Simulation summary

Crystal, Space group, Theory, ΔH_f [eV per atom]
VMnCuO₄, "Cmcm, No. 63", r2SCAN+U, -1.93